Compound	Symmetry	Theory	Result
orthorhombic LaCeSi₂	Pmc2₁, No. 26	r2SCAN meta-GGA	density ρ 5.52 g/cm3; formation energy with respect to competing phases 11 meV atom⁻¹; atomization energy per atom 5.08 eV/atom; DOS(EF) 0.84 per eV per atom
monoclinic AgMg₂InS₄	Cm, No. 8	r2SCAN meta-GGA	density ρ 3.52 g/cm3; formation energy with respect to competing phases 37 meV atom⁻¹; atomization energy per atom 3.65 eV/atom